amorphous InGaZnO₄ cooled from the melt at 270 K/ps, In atom (neighbours O at 2.06, 2.10, 2.15, 2.19 and 2.21 Å; nearest metal Ga at 2.99 Å; 2.48 Å from the defect) at an O vacancy (charge +1; the missing O was bonded to 1 In, 1 Ga and 1 Zn; nearest metals Zn at 1.7 Å, Ga at 2.1 Å, In at 2.5 Å, Ga at 3.2 Å and Ga at 3.5 Å) by LAK on r2SCAN geometries (remark: not checked against measurements; a learned potential made the glass; the isotropic part lacks core polarization; this form is never the stable one in HSE06) → isotropic ¹¹⁵In HFCC 26.0 MHz, smallest-magnitude principal value of the ¹¹⁵In hyperfine tensor 14.0 MHz, intermediate-magnitude principal value of the ¹¹⁵In hyperfine tensor 15.0 MHz, principal ¹¹⁵In hyperfine coupling constant of greatest magnitude 48.0 MHz